First-principles data

| Compound | Space group | Case | Functional | Remark | Result | experiment |
|---|---|---|---|---|---|---|
| orthorhombic Cd3Zn2S2Te3 | #44 | (100) facet, 8.6 Å slab | r²SCAN+rVV10 | doubtful: it includes the strain energy of another functional's geometry | γ_surf 0.4 J/m2 | - |
| Cs2GeF2Cl4 | I4/mmm | Ga substituting for Ge, 1 in 4 | HSE | doubtful: it includes the strain energy of another functional's geometry | energy of substitution 1.6 eV | - |
| orthorhombic Ru2AgCu3 | #38 | - | GGA-PBEsol | - | compression modulus 198 GPa | - |
| hexagonal LaNiGa | #194 | - | PET-OMat-S (machine-learned potential) | doubtful: it relaxed to a cell whose proportions differ from the given one's by over 8% | compression modulus 71 GPa | - |
| Zr2InN | P63/mmc | C substituting for N, 1 in 8 | HSE | - | density of states within about 0.4 eV of the Fermi energy 0.331 states/eV per atom | - |
| AlB2-type ZrB2 | #191 | sulfur dopant on a boron site (S_B), 1/16 substitution | HSE | - | density of states within about 0.4 eV of the Fermi energy 0.224 states/eV per atom | - |
| rhombohedral SrPuO4 | #166 | (11-20) facet, 3.9 Å slab | r²SCAN | - | max. atomic spin moment ms 2.438 μB | - |
| triclinic Ga4GeSiO10 | #2 | neutral vacant gallium site (Va_Ga) (site 1 of 2), supercell size: 32 atoms | r²SCAN+D3(BJ) | - | net spin magnetic moment per cell 3 μB; max. atomic spin moment ms 0.650 μB | - |
| hexagonal CsLaTe2 | #194 | neutral vacant tellurium site (Va_Te), supercell size: 32 atoms | B3PW91 | doubtful: the moment doesn't fit the electron count, so bands are partly filled on this k-mesh | calculated widest DOS gap near the Fermi level EF 1.296 eV; calculated energy gap between occupied and unoccupied states 0.000 eV; net spin magnetic moment per cell 1.5 μB; max. atomic spin moment ms 0.083 μB | - |
| orthorhombic P2S3 | #31 | arsenic dopant on a phosphorus site (As_P), 1/16 substitution | HSE06+D3 | - | lattice constant a 10.62 Å; lattice constant b 5.327 Å; unit-cell parameter c 4.558 Å; doped-site bond distance d_avg, averaged over the 3 nearest neighbours 2.261 Å; change in average atomic volume 0.489 % | - |
| tetragonal AgInGa5 | #123 | palladium dopant on a silver site (Pd_Ag), 1/8 substitution | r²SCAN+SOC | - | density of states within about 0.4 eV of the Fermi energy 0.329 states/eV per atom | - |
| cubic Mo12RhPb3 | #202 | - | r²SCAN | - | formation energy per atom 0.3 eV/atom | - |
| monoclinic IrSnSe4 | #12 | chlorine dopant on a selenium site (Cl_Se) (next to 1 Ir and 2 Sn), 1/24 substitution | PET-OMat-S (machine-learned potential) | doubtful: it includes the strain energy of another functional's geometry | energy of substitution -1.3 eV | - |
| hexagonal NbNi2Al | #194 | neutral vacant aluminum site (Va_Al), supercell size: 32 atoms | r²SCAN+rVV10 | - | density of states within about 0.4 eV of the Fermi energy 0.586 states/eV per atom | - |
| CsH2N | P21/m | - | HSE | - | formation energy per atom -0.4 eV/atom | CsH2N (P4/nmm): formation enthalpy = -28.2 kcal/mol (298 K) |
| 211 MAX phase Ta2AlC | - | (11-20) facet, 4.6 Å slab | r²SCAN | - | γ_surf 2.8 J/m2 | - |